DFT results

crystal	symmetry	system	method	result	experimental value
Sr2Pd7	R-3m	-	r²SCAN	mean atomic volume 19.1 Å^3/atom	-
Cs4BaI6	R-3c	(01-12)-oriented surface	r2SCAN+rVV10	surface energy σ 0.21 J m⁻²	-
SrBi5O9	P1	(001)-oriented surface	r2SCAN+rVV10	surface energy σ 0.19 J m⁻²	-
MnFeCo2	Fm-3m	-	r²SCAN	largest local moment 3.14 μB; saturation magnetisation μ_0M_s 2.31 T; magnitude of the spin polarisation P at the Fermi energy 29 %; ferromagnetic stabilization energy relative to the lowest competing magnetic order 243 meV per magnetic atom	-
SrZn2O3	Pnma	-	DD-r2SCANH with spin-orbit coupling	DD-r²SCANH E_g(min. direct) − E_g(fundamental) 0.00 eV	-
Ce2NiGa10	I4/mmm	(001)-oriented surface	r²SCAN	WF 4.20 eV	-
Hg8Zn3VSe12	P1	-	r2SCAN+rVV10	calculated density 7.23 g/cc; ΔE vs. competing phases 71 meV per atom; cohesive energy E_c 2.42 eV/atom; DOS(E_F) 0.07 per eV per atom	-
Gd8Lu7RhO24	P-1	-	r²SCAN	calculated density 9.16 g/cc; ΔE vs. competing phases 50 meV per atom; cohesive energy E_c 6.97 eV/atom	-
InGeTe3	R-3	-	HSE06	theoretical band gap 1.15 eV	-
Nb3Cr8Al	R3m	-	r²SCAN	magnetization M 0.00 μB per atom	-
La3CuGeSe7	P63	-	HSEsol	theoretical direct band gap 2.21 eV; theoretical band gap in the presence of spin-orbit coupling 2.00 eV; calculated density 6.13 g/cc; ΔE vs. competing phases -48 meV per atom	band gap 2.0 eV (hexagonal, approximate value)
NaSbTe2	R-3m	-	G0W0 from r2SCAN (with r2SCAN's spin-orbit coupling added)	smallest direct bandgap in single-shot GW (G₀W₀) with spin–orbit effects 1.29 eV; theoretical direct QP gap minus fundamental QP gap (G_0W_0, SOC included) 0.19 eV	-
Ca2HgZnS4	I-42m	(102)-oriented surface	r²SCAN	surface energy σ 0.43 J m⁻²	-
Ca7CdZn8O16	Cm	(010)-oriented surface	r²SCAN	surface energy σ 1.50 J m⁻²	-
Cr4GeS8	F-43m	-	HSE06	theoretical band gap 0.84 eV	-
LiCaAu5	I-4m2	-	r²SCAN	calculated density 13.01 g/cc; ΔE vs. competing phases -5 meV per atom; cohesive energy E_c 3.49 eV/atom; DOS(E_F) 0.33 per eV per atom	-